Calculated properties

| Crystal | Symmetry | Method | Mean vibrational wavenumber of the Sr sublattice [1/cm] | Mean vibrational wavenumber of the Ca sublattice [1/cm] | Mean vibrational wavenumber of the Ag sublattice [1/cm] | Mean vibrational wavenumber of the P sublattice [1/cm] |
|---|---|---|---|---|---|---|
| SrCaAg₂P₂ | P-3m1 | r²SCAN | 111 | 158 | 99 | 220 |